[r²SCAN+rVV10] RbTlMgCl4 (P21/m): electron mass (at 5° from a) = 0.57 m_e, electron mass (along b) = 0.58 m_e, electron mass (at 5° from the normal to the ab plane) = 3.7 m_e
[DFT (r2SCAN)] Co3Ga2Ge (Cmmm): bulk modulus = 186 GPa
[DFT (r2SCAN)] Ti3Ni3Pt2 (Pmmm) (remark: metallic, and in good metals electrons carry most of the heat): bulk over shear modulus = 2.43, longitudinal sound speed = 5.38 km/s, transverse sound speed = 2.77 km/s, mean sound speed = 3.11 km/s, Debye temperature = 388 K, minimum lattice thermal conductivity = 1.1 W/(m K)
[DFT (r2SCAN)] La2AgAlS5 (Cmc2_1): r2SCAN gap without the coupling = 1.64 eV
[DFT (r2SCAN)] RbKIrF6 (P312): net magnetic moment = 0.00 μB per atom
[DFT (r2SCAN)] TiPd5Pt6 (Immm): formation energy = -0.34 eV per atom
[DFT (r2SCAN)] LaMgAu4In2 (R-3m): states at the Fermi level per eV per atom of its element (La 5d) = 0.74, states at the Fermi level per eV per atom of its element (La 4f) = 0.082, states at the Fermi level per eV per atom of its element (Au 5d) = 0.071, states at the Fermi level per eV per atom of its element (In 5s) = 0.062, states at the Fermi level per eV per atom of its element (In 5p) = 0.52
[DFT (r2SCAN)] UIrSi (Pnma) (remark: metallic, and in good metals electrons carry most of the heat): bulk over shear modulus = 2.70, longitudinal sound speed = 4.17 km/s, transverse sound speed = 2.08 km/s, mean sound speed = 2.33 km/s, Debye temperature = 263 K, minimum lattice thermal conductivity = 0.67 W/(m K)
[DFT (r2SCAN)] LaMnRhGe2 (I-4m2): formation energy = -0.81 eV per atom
[hybrid DFT (HSE06)] Sr2InZrO6 (P2_1/c): sizes of the largest moments within atomic spheres (O) = 0.23 μB
[DFT (r2SCAN)] Cu2MoO5 (C2/m): shear modulus = 21.1 GPa, Young's modulus = 57.0 GPa, Poisson ratio = 0.35, density = 4.72 g/cm³, hydrostatic bulk modulus = 50.5 GPa, universal anisotropy index = 11
[hybrid DFT (HSE06)] Hg6Si2O7 (C2/m): calculated band gap = 2.36 eV
[DFT (r2SCAN)] CaAg(SO4)2 (P-1): hole mass (at 7° from the normal to the ab plane) = 9.1 m_e, hole mass (at 7° from a) = 12 m_e, hole mass (at 10° from the normal to the ac plane) = 36 m_e
[DFT (r2SCAN)] Ti2ZnN (Cmcm): resistivity times mean free path along worst axis = 30.7 ×10⁻¹⁶ Ω m²
[r²SCAN shifted to the HSE06 gap] AlAmTeO6 (P-31c): refractive index at long wavelengths = 1.85, electronic permittivity = 3.41, refractive index at 589 nm = 1.88, birefringence at long wavelengths = 0.006, birefringence at 589 nm = 0.015, Abbe number = 31
[GW (G0W0@r²SCAN)] ordered Ba0.5Sr0.5Fe2O4 (P-31m): calculated band gap = 4.22 eV
[r²SCAN+rVV10] Y(NH3)5(BH4)3 (P6_3): mean Bader charge (N) = -1.22 e, mean Bader charge (H) = -0.06 e, mean Bader charge (Y) = 2.26 e, mean Bader charge (B) = 1.81 e
[DFT (r2SCAN)] CrMn3Ga2C2 (P3m1): net magnetic moment = 0.00 μB per atom
[r²SCAN+rVV10] K2MgU2Se6 (C2/m): net magnetic moment = 0.36 μB per atom
[r²SCAN+U shifted to the HSE06 gap] La2NiO4 (Cmce): refractive index at long wavelengths = 2.13, electronic permittivity = 4.56, refractive index at 589 nm = 2.19, birefringence at long wavelengths = 0.083, birefringence at 589 nm = 0.087, Abbe number = 31
[DFT (r2SCAN)] Ir2VTe6 (C2/m): formation energy = -0.38 eV per atom
[r²SCAN+U+rVV10] CsTlCo2Br8 (P-1): net magnetic moment = 0.00 μB per atom
[r²SCAN+U] Ag3CoPd3O8 (C2/m): states at the Fermi level = 0.21 per eV per atom
[DFT (r2SCAN)] Ta2RhAu (P4/mmm): interband ε2 (3 eV) = 13, interband ε2 (5 eV) = 11